Crystal  Space group  Functional  Remark  Top optical phonon [cm⁻¹]
PtNiAlAs  Pmn21  PET-OMat-S (machine-learned potential)  without LO-TO splitting  311